First-principles data

| formula | symmetry | functional | computed band gap in the presence of spin-orbit coupling [eV] |
|---|---|---|---|
| In12Sn6Bi | R-3m | r2SCAN | 0.00 |